First-principles data

According to r2SCAN, GaNi$_2$Se$_3$ (space group #9) has a formation enthalpy of -0.40 eV/atom.
According to r2SCAN, Pd$_4$Mg$_8$Ca (space group #139) has a minimum magnesium–palladium bond distance d$_{min}$ of 2.75 Å and a minimum calcium–magnesium bond distance d$_{min}$ of 3.14 Å.
At the r2SCAN+U level, Bi2FeO6Ti (space group #6) shows an average QTAIM atomic volume of Bi of 19.7 Å³, an average QTAIM atomic volume of Fe of 10.9 Å³, an average QTAIM atomic volume of Ti of 7.5 Å³ and an average QTAIM atomic volume of O of 13.8 Å³.
According to r2SCAN+rVV10, Cs2KPb2Cl7 (space group I4/mmm) has a cesium 5p occupation number per atom of 6.0, a mean energy of the filled cesium 5p states measured from the valence band edge of -7.88 eV, a potassium 3p occupation number per atom of 6.0, a mean energy of the filled potassium 3p states measured from the valence band edge of -13.83 eV, a lead 6s occupation number per atom of 1.9 and a mean energy of the filled lead 6s states measured from the valence band edge of -6.50 eV.